MoS2, Al migration by the interstitial mechanism, bulk 2H, charge +1 | RPA+ on r2SCAN's orbitals (remark: r2SCAN's gap at that k-point is only 0.43 eV in one structure, and the RPA is unsure at small gaps; this method missed its lab check) | energy barrier for diffusion within the (0 0 1) plane 1.32 eV
zinc-blende indium phosphide, Mn_i diffusion, q = +2, unpaired electrons: 5 | RPA+ on r2SCAN's orbitals | barrier to long-range migration in 3D 0.88 eV
Y3LaSe6 (space group P21/m), lanthanum diffusion via vacancies, ion charge: 3, path: the easiest | HSE06 on a learned potential's paths | migration barrier 1.43 eV
zinc-blende cadmium telluride, Mn_i diffusion, q = +2, unpaired electrons: 5 | r2SCAN meta-GGA (remark: The lowest form's or the saddle's largest moves, in the smaller cell and then in HSE06, add up to over 0.8 Å, so HSE06's value is less sure; this method missed its lab check) | barrier to long-range migration in 3D 0.60 eV
bixbyite scandium oxide, Pt_i diffusion, q = 0 | r2SCAN meta-GGA | E_mig for 3D diffusion 1.18 eV
Si (space group Fd-3m), In migration by the vacancy mechanism, diamond-cubic, on Si's site, paired with a vacancy of Si, charge -1 | r2SCAN meta-GGA (remark: In r2SCAN, at the lowest form, the triplet lies only +0.02 eV from the closed shell before it relaxes, and it has a path only in the smaller cell) | E_mig for 3D diffusion 2.16 eV
CdMg2TeSe2 (space group Cmc21), Se_i diffusion, path: the easiest | r2SCAN+rVV10 on a learned potential's paths | migration barrier 0.47 eV
monoclinic hafnium oxide, Li_i diffusion, q = +1 | RPA+ on HSE06's orbitals (remark: this method missed its lab check) | energy barrier for diffusion within the (1 0 0) plane 1.29 eV
YOF, Y migration by the vacancy mechanism, rhombohedral, charge -3 | r2SCAN meta-GGA (remark: not checked against measurements) | migration barrier for a nearest-neighbor hop of 3.58 Å 3.31 eV
monoclinic zirconia, Sb_i diffusion, q = -1 | r2SCAN meta-GGA (remark: this method missed its lab check) | energy barrier for diffusion within the (1 0 0) plane 1.68 eV
θ-alumina, In_i diffusion, q = +3 | HSE06 hybrid DFT (remark: The r2SCAN search in the smaller supercell gave a path whose top lies 0.5 eV above this path's highest saddle in that same cell; In r2SCAN a form with the displaced host atom further from the guest, or the host further rearranged, lies up to 0.5 eV below the lowest compact form; The r2SCAN search in 100 sites also met a path whose top is at only about 0.8 eV) | energy barrier for migration along [0 1 0] 1.07 eV
zinc-blende gallium arsenide, Ge_i diffusion, q = +2 | HSE06 hybrid DFT | E_mig for 3D diffusion 1.46 eV
In2O3, Hf migration by the vacancy mechanism, bixbyite, on In's site, paired with a vacancy of In, charge -2 | r2SCAN meta-GGA (remark: this method missed its lab check) | barrier to long-range migration in 3D 2.98 eV
BN, S migration by the interstitial mechanism, zinc-blende, charge +2, unpaired electrons: 2 | RPA+ on r2SCAN's orbitals (remark: If the spin changes on the way, to 0 unpaired electrons, the barrier in r2SCAN could be as low as 4.10 eV; If the spin changes on the way, to 0 unpaired electrons, the barrier in HSE06 could be as low as 4.08 eV; The program warned of lost_moment; this method missed its lab check) | barrier to long-range migration in 3D 4.80 eV
alpha-PbO (space group P4/nmm), O migration by the vacancy mechanism, charge: -2, path: the easiest | r2SCAN+rVV10 on a learned potential's paths | migration barrier 0.44 eV
anatase titanium dioxide, C_i diffusion, q = +4 | HSE06 hybrid DFT (remark: this method missed its lab check) | barrier to long-range migration in 3D 1.26 eV
β-silicon nitride, H_i diffusion, q = +1 | RPA+ on r2SCAN's orbitals (remark: this method missed its lab check) | migration energy barrier in the [0 0 1] direction 1.25 eV
ordered zinc-blende SiGe, H_i diffusion, q = +1 | HSE06 hybrid DFT | barrier to long-range migration in 3D 0.63 eV
wurtzite aluminum nitride, Ag_i diffusion, q = +1 | RPA+ on r2SCAN's orbitals (remark: this method missed its lab check) | energy barrier for diffusion within the (0 0 1) plane 1.02 eV
wurtzite gallium nitride, P_i diffusion, q = -1 | RPA+ on r2SCAN's orbitals (remark: In r2SCAN a form with the displaced host atom further from the guest, or the host further rearranged, lies up to 0.5 eV below the lowest compact form; this method missed its lab check) | energy barrier for diffusion within the (0 0 1) plane 1.25 eV
garnet YAG, nitrogen–vacancy pair moving on the oxygen sublattice, q = +1 | CCSD(T) embedded in RPA+ (remark: this method missed its lab check) | barrier to long-range migration in 3D 1.52 eV
Ti8C5 (space group R-3m), Ti migration by the vacancy mechanism, path: the easiest | r2SCAN on a learned potential's paths | migration barrier 3.45 eV
GeO2 (space group P42/mnm), Ti migration by the interstitial mechanism, rutile, charge +4 | r2SCAN meta-GGA (remark: In r2SCAN a form with the displaced host atom further from the guest, or the host further rearranged, lies up to 0.3 eV below the lowest compact form) | energy barrier for migration along [0 0 1] 0.89 eV | Em (3D, upper bound) 0.95 eV
zinc-blende ZnTe, O_i diffusion, q = -2 | HSE06 hybrid DFT (remark: this method missed its lab check) | barrier to long-range migration in 3D 1.87 eV